First-principles data

Al/Nb-terminated A15 Nb3Al(100) with a flat, clean surface, (1×1) slab by PBEsol + Boltzmann transport (remark: the same calculation in r2SCAN missed its lab check on pure metals) => fraction of drift momentum lost in surface scattering, 1 - p (0 if specular) 0.389, one surface's contribution to (ρ − ρ_0)d in a thick film, averaged over all current directions 4.80 μΩ cm nm, thickness times the resistivity added by one surface of a thick film, for current along whichever of two perpendicular surface axes is less resistive 4.56 μΩ cm nm, thick-film (ρ − ρ_bulk)·d per surface for current along the more resistive of two perpendicular in-plane axes 5.03 μΩ cm nm, non-specularity 1 − p of electron scattering, unrelaxed geometry (0 if specular) 0.422, (ρ − ρ_bulk)·d per surface of a thick film in the fully diffuse limit 12.35 μΩ cm nm
B in an interstitial site at the Al3Sc(111)–Ti(0001) coincidence boundary, 0.87 nm² of interface per solute atom, supercell with 1:4 surface cells, rotation angle 0°, in-plane strains in Ti of -1.6% and -1.6% by DFT-r2SCAN (remark: not checked against measurements; an idealized interface, with no sites tried inside the Ti) => segregation energy of the most favorable segregation site, with respect to an interstitial site in bulk Al3Sc (negative for binding) -1.24 eV
gas-phase reaction WEt5 → WHEt4 + C2H4 by transition-state theory on r2SCAN-D4//PBE0-D3(BJ) (remark: not checked against measurements; the saddle lies below the separated products) => log10 of the high-pressure-limit unimolecular rate constant k∞ in s⁻¹ at 200 °C 2.7, log10 of the high-pressure-limit unimolecular rate constant k∞ in s⁻¹ at 300 °C 4.5, log10 of the high-pressure-limit unimolecular rate constant k∞ in s⁻¹ at 400 °C 5.8
rutile TiO2 supercell (8 formula units) with 2 Sn substituting for Ti, single SQS, zero stress, space group P1 by r2SCAN+rVV10 (remark: not checked against measurements) => average distance from Ti to its bonded neighbors 1.958 Å, minimum Ti bond distance d_min 1.898 Å, effective coordination number (ECN) of titanium 5.9, max. Ti displacement from ideal site 0.12 Å, average distance from Sn to its bonded neighbors 2.045 Å, minimum Sn bond distance d_min 2.010 Å
corundum (alumina), Sb(Al), charge -3, spin 1/2, about C1 symmetry, nucleus: O with 3 Al at 1.80 to 1.86 Å and 1 Sb at 2.12 Å, 2.12 Å from the atom with the most spin by DD-PBE0 on HSE06 geometries (remark: this charge is never the stable one) => isotropic hyperfine interaction with the oxygen-17 nucleus -64.0 MHz, A_dip(¹⁷O) (A∥ = A_iso + 2A_dip) -10.9 MHz, ¹⁷O quadrupolar coupling constant C_Q -1.89 MHz, net unpaired spin inside the atomic Voronoi polyhedron 0.078 electrons
cobalt cluster (n = 3) on a bare monoclinic-phase HfO2(-111) substrate, lowest-energy structure found, unreacted with the surface by r2SCAN+rVV10 (remark: this method missed its lab check) => per-atom atomisation energy of the adsorbed cluster into gas-phase atoms, leaving the clean slab 2.98 eV
InGaZnO4 in P2/m, N on O's site next to a vacancy of Ga, with its cations ordered, in its lowest form at each charge by DFT-r2SCAN (remark: the pair may not be bound; the supercell may bias an open shell's anisotropy; not checked against measurements) => ∂E^f/∂ε_biax, (001) plane, tensile ε > 0, q = -3, E_F = VBM -254 meV/%, linear coefficient of E_f(ε) for uniaxial stress in the [100] direction, ε > 0 in tension, charge state -3, ε_F at the VBM -32 meV/%
the reaction CH2NH* → CHNH* + H* on Mo(110) by optB88-vdW//rev-vdW-DF2 (remark: not checked against measurements) => reaction energy at infinite separation of the adsorbed species -0.60 eV
the gas-phase reaction Pt(acac)2 + H2 → PtH(acac) + Hacac, acac: acetylacetonato by PBE0-D3(BJ) => imaginary frequency of the transition state (absolute value) 381 cm⁻¹, interatomic distance of the breaking hydrogen-hydrogen bond in the transition structure 0.788 Å, interatomic distance between platinum and oxygen in the transition state, for the bond that breaks 2.400 Å, length of the incipient O-H bond at the first-order saddle point 2.147 Å, length of the incipient Pt-H bond at the first-order saddle point 1.934 Å
amorphous In-Zn mixed oxide with a molar In-to-Zn ratio of 1:1, Zn atom (bonded to 5 O; 2.83 Å from the defect) at interstitial H (charge -1; as H on metal; nearest metals Zn at 1.7 Å, In at 1.8 Å, Zn at 2.7 Å, Zn at 2.8 Å and Zn at 2.8 Å) by DFT-r2SCAN (remark: such values missed their lab check; a learned potential made the glass; usually not the lowest form at this charge) => electric quadrupole interaction constant C_Q(⁶⁷Zn) 10.4 MHz, electric field gradient asymmetry parameter 0.72
monoclinic (P21/c) Hf0.5Zr0.5O2 with Sn on 6.25% of the cation sites, clamped to the polar phase's (001) plane at +2% biaxial strain, in its own lowest orientation, one quasi-random Hf15Zr15Sn2O64 cell by DFT-PBEsol (remark: not checked against measurements) => minimum pseudocubic lattice parameter 5.129 Å, second-longest pseudocubic lattice parameter 5.133 Å, longest pseudocubic lattice parameter 5.353 Å
reaction SiH2Cl2* → SiH2Cl* + Cl* on Si-terminated C54-TiSi2(111) precovered with 10.3 Cl per nm², A = 1.36 nm² by r2SCAN+rVV10//rev-vdW-DF2 (remark: the same calculation in rev-vdW-DF2 missed its lab check on clean surfaces' barriers; the surface itself rearranges; the layer rearranges into a lower form than its reference; an adsorbed state may be short-lived; the layer has a lower arrangement that the search missed; counts from the reactant's rearranged layer; may include a further rebuilding of the surface; only an estimate, as no saddle converged) => E_a from the adsorbed reactant 3.36 eV, reverse activation barrier from the separately adsorbed products 3.26 eV
gaseous WCl3Br2, name: dibromotrichlorotungsten by B2GP-PLYP-D3(BJ)//ωB97X-D3(BJ) (remark: not checked against measurements) => vertical ionization energy 8.24 eV, adiabatic ionisation energy 8.19 eV, vertical electron affinity (VEA) 2.98 eV, adiabatic electron affinity 3.33 eV, anion vertical electron detachment energy (VEDE) 3.47 eV
an extra Na atom in organosilicate glass (SiCOH) with one methyl group to each Si, mean over cells' lowest sites by DD-PBE0 on r2SCAN geometries (remark: not checked against measurements; the glass is a bond-switching model) => (0/1+) CTL above the VBM 7.55 eV
surface reaction Al(N(CH3)2)F(ads) → AlF(ads) + N(CH3)2(ads) on Al-terminated γ-TiAl(110) by optB88-vdW//rev-vdW-DF2 (remark: this method puts whole depositions too far uphill) => reaction energy at infinite separation of the adsorbed species 0.43 eV
molybdenite (molybdenum disulfide) in #194, Ni(Mo) by DD-RSH-CAM => distance between Ni and its nearest neighbor S in the 0 charge state 2.36 Å, off-center displacement of Ni (charge state 0) 0.19 Å, distance between Ni and its nearest neighbor S in the -1 charge state 2.33 Å, off-center displacement of Ni (charge state -1) 0.33 Å, distance between Ni and its nearest neighbor S in the -2 charge state 2.33 Å, off-center displacement of Ni (charge state -2) 0.34 Å
Cu(110) under 3% of biaxial compression by RPBE => E_vac − E_F 4.12 eV
SiHCl2 on Si-terminated MnP-type RhSi(011), axes b < a < c by rev-vdW-DF2 (remark: some starts fell apart, so it may be short-lived) => smallest bond length between Cl of the adsorbate and Si of the surface 2.52 Å, smallest bond length between Si of the adsorbate and Rh of the surface 2.30 Å, smallest bond length between H of the adsorbate and Rh of the surface 1.89 Å, maximum Cl–Si bond distance in the adsorbate 2.21 Å, Si–H bond distance in the adsorbate 1.60 Å
the reaction CH3CH(CH3)NCHCNC(CH3)CH3* + O* → CH3CH(CH3)NCHCNC(CH2)CH3* + OH* on Ni(111) by rev-vdW-DF2 (remark: not checked against measurements) => reaction energy at infinite separation of the adsorbed species 0.27 eV
step-and-terrace 4H-SiC(0001) surface, H-covered, with a step height of one bilayer, reaction SiCl2(g) + H* → SiHCl2* (insertion in a surface bond) at a surface C atom at a step's edge, surface supercell of 2.62 nm² by transition-state theory on rev-vdW-DF2//r2SCAN+rVV10 (remark: not checked against measurements) => log10 of the rate in s⁻¹ per unoccupied site for gas-phase reactant at 1 Torr crossing the barrier at 1100 °C -4.2, log10 of the rate in s⁻¹ per unoccupied site for gas-phase reactant at 1 Torr crossing the barrier at 1350 °C -3.1, log10 of the rate in s⁻¹ per unoccupied site for gas-phase reactant at 1 Torr crossing the barrier at 1600 °C -2.3, log10 of the surface reaction rate constant in s⁻¹, starting from the adsorbed state, at 1100 °C 4.8
adsorbate-free wurtzite ZnO(10-10), reaction ZnCl2(CH3CN)* + 2 H* (on O) → Zn vacancy holding 2 H + ZnCl2(CH3CN)(g) at a top Zn atom (originally bonded to 3 O), cell area 1.34 nm² by rev-vdW-DF2//r2SCAN+rVV10 (remark: not checked against measurements; a state may be metastable) => E_des(etch product) 2.78 eV
β-silicon nitride in #176, Ti(Si)–V(N) center, charge -3, spin 1, on the N site with 3 Si at a mean 1.74 Å, about Cs symmetry, nucleus: Ti with 3 N at 2.02 to 2.11 Å and 2 Si at 2.48 Å, part of the defect and with the most spin by DD-PBE0 on HSE06 geometries (remark: the ground state is unsure) => net unpaired spin inside the atomic Voronoi polyhedron 1.295 electrons
gas-phase dissociative electron attachment e⁻ + ScCl3(OMe2) → ScCl2(OMe2)⁻ + Cl by ωB97M-V//ωB97X-D3(BJ) (remark: not checked against measurements; a ground state's spin is unsure; spin-contaminated) => thermodynamic threshold (T = 0 K) 5.04 eV
reaction Al(CH3CH(CH2)CH3)2(CH3CH(CH3)O)* → Al(CH3CH(CH2)CH3)(CH3CH(CH3)O)* + CH3CH(CH2)CH3* on Al-terminated Al3Ti(110) by harmonic transition-state theory on rev-vdW-DF2 (remark: this method missed its lab check on barriers; no saddle, as the path falls straight to the products) => log10(k_f/s⁻¹) at 200 °C 11.9, log10(k_f/s⁻¹) at 300 °C 11.9, log10(k_f/s⁻¹) at 400 °C 11.9, 300 °C reverse rate constant per site at unit coverages, log10(k/s⁻¹) 9.7, log10 of the probability of reaction per surface impingement from the gas at 300 °C 0.0
Al (aluminum) in #225, free-standing [100] NW (diameter 2.35 nm), 109 atoms/cell, 300 K, I ∥ wire axis by PBEsol on rescaled r2SCAN geometries (remark: not checked against measurements; the k-mesh may miscount a channel) => ballistic conductance at E − E_F = -0.2 eV 64.7 G₀, ballistic conductance at E − E_F = -0.1 eV 64.7 G₀, ballistic conductance at E − E_F = +0.1 eV 62.7 G₀, ballistic conductance at E − E_F = +0.2 eV 59.3 G₀
trisilylamine adsorbed on amorphous SiO2 with 4.1 OH per nm², associative (non-dissociative) adsorption at 0.69 nm⁻² by r2SCAN+rVV10 (remark: one small patch, and a learned potential made the glass; the surface is metastable, as it has a lower form) => Q_Bader(adsorbate), net 0.06 e, E_vac(after adsorption) − E_vac(before adsorption) 0.04 eV
P6_3mc ZnO with a substitutional Ge_Zn concentration of 8.8×10²⁰ cm⁻³ (2.08% of Zn sites), neutral dopants in a periodic supercell, undoped r2SCAN lattice parameters, without SOC by TASK on r2SCAN geometries (remark: the same calculation in HSE06 missed its lab check) => theoretical dopant-induced band-gap change ΔE_g between host-derived band edges -0.190 eV
wurtzite AlN with Zn on 25% of the cation sites and Ti on 25% of the cation sites, stress-free, one quasi-random Al24Zn12Ti12N48 cell by DFT-r2SCAN (remark: the same calculation in HSE06 missed its lab check) => theoretical bandgap (counting any defect levels) 1.39 eV
CuAl2 (copper dialuminide) in #140, Ta(Al) by PBEsol on r2SCAN geometries (remark: not checked against measurements) => E_sol(Ta), μ_Ta = E_bulk(Ta), μ_Al = E_bulk(Al) 0.54 eV
reaction AsH(NH2)(g) → As(NH2)(g) + H(g) by B2GP-PLYP-D3(BJ)//ωB97X-D3(BJ) (remark: not checked against measurements; a ground state's spin is unsure) => BDE at 0 K 2.81 eV
gaseous IrHF⁻, triplet, anion of: fluorohydridoiridium by r2SCAN-D4//ωB97X-D3(BJ) (remark: the singlet is spin-contaminated, so the true gap is probably about twice this) => singlet–triplet electronic energy gap (E_S − E_T) 0.48 eV
non-polar orthorhombic (Pbcn) HfO2 with Zr on 75% of the cation sites, with the dopants filling adjacent cation planes in turn, normal to the polar phase's a axis, Zr24Hf8O64 supercell, cell shape and volume relaxed to zero stress by HSE06 on r2SCAN+rVV10 geometries (remark: not checked against measurements) => energy relative to the polar o-phase (Pca2_1) 31.6 meV per formula unit